Computed values

At the DFT (r2SCAN) level, NiAlSi [F-43m] shows a width of the clear window above the lowest plasmon of 0.00 eV, a width of the hyperbolic range of photon energy of 0.00 eV, a chroma C* of 23, a lightness L* of 54, a redness a* of 9 and a yellowness b* of -21.

At the r²SCAN+rVV10 level, Hg4ZnBr10 [R-3m] shows a bulk modulus of 22 GPa.

According to r²SCAN+U, LuCu2O4 [C2/c] has a shear modulus of 77 GPa and a Young's modulus of 202 GPa.

According to G0W0 from r²SCAN, with spin-orbit coupling where it matters, averaged at 300 K, over all directions, Mg1 Se6 Sn1 Zr2 [R3] (start: r²SCAN, carriers: electrons) has a mean electron mass by G0W0 of 1.17 mₑ.

According to DFT (r2SCAN), O2 Sb1 Sc2 [I4/mmm] has a density of 4.89 g/cm³, an energy above competing phases of 61 meV/atom, a cohesive energy of 6.07 eV/atom and a states at Fermi level of 0.11 per eV per atom.

At the DFT (r2SCAN) level, H4 Mg1 Zr1 [R-3m] shows a phonon-limited resistivity at 300 K along the best direction of 13.79 μΩ cm.

At the DFT (r2SCAN) level, Be1 Cu5 Ni2 [P4/mmm] shows a shear modulus of 70 GPa and a Young's modulus of 185 GPa.

At the DFT (r2SCAN) level, LiRh2As [Fm-3m] (spin-orbit: if heavy) shows a resistivity at 300 K of a square wire 8 nm wide in r2SCAN, with any correction for spin-orbit coupling of 55.1 μΩ cm.

According to DFT (r2SCAN), Be1 Ca1 O2 [I-42d] has a formation energy of -2.9 eV/atom.

According to DFT (r2SCAN), K2NiF4-type Sr₂TiO₄ has a magnetic moment of 0.0 μB/atom.

According to linear response in r²SCAN, Ge3 Zr1 [Cmcm] has an electron-phonon coupling λ of 0.42.

According to hybrid DFT (HSE06), Ga3 N1 O3 [P6₃/m] has a highest vibration at Γ, without the longitudinal shift, in HSE06 of 857 cm⁻¹, a strength of the strongest infrared line in HSE06 of 2250 km/mol per formula unit, a strength per volume of all the infrared lines in HSE06 of 51.26 km/mol per Å³, a share of the strongest infrared line in the strength of all, in HSE06 of 48 % and a frequency of the strongest infrared line in HSE06 of 626 cm⁻¹.

According to DFT (r2SCAN), Ca1 Cu1 Ge1 Li1 S4 [Pc] has a largest coupling of a longitudinal thickness vibration of 9.9 %, a largest longitudinal piezoelectric strain coefficient of 24.9 pC/N, a largest longitudinal piezoelectric stress coefficient of 0.84 C/m², a largest transverse coefficient e31,f of a clamped film of 1.11 C/m², a largest longitudinal piezoelectric voltage coefficient of 203.2 mV m/N and a largest harvesting figure e31,f²/ε of 12.0 GPa.

At the r²SCAN+U level, Fe1 Mg1 O4 Sc1 [P4₁22] shows a formation energy of -2.9 eV/atom.

According to r²SCAN, with independent particles, Al2 As1 Ge4 Y3 Zn2 [R3m] (gap: HSE06) has a thickness for an optical density of 3 at 193 nm of 47 nm, a film's refractive index n at 193 nm of 1.04 and a film's extinction coefficient k at 193 nm of 2.38.

At the hybrid DFT (HSE06) level, HfGeBr3Cl3 [R3] shows a theoretical band gap of 3.8 eV.